Computed values

1. thermally activated ALD of PtSi using PtF$_{6}$/SiH$_{2}$Cl$_{2}$ cycles on PtSi(011) terminated by silicon (cell edges b < a < c), doses: 10 Pa for 2 s then 100 Pa for 10 s, with 5 s purges: a mean-field microkinetic model on optB88-vdW//rev-vdW-DF2 (worse than guessing on published processes) (remark: this model missed its lab check; saturation is unsure, as dense layers rebuild the surface; no growth of PtSi; that may be false, as this functional puts deposition too far uphill; not yet steady) net Pt growth per cycle (400 °C) -0.014 atoms/nm², net Si growth per cycle (400 °C) -0.014 atoms/nm²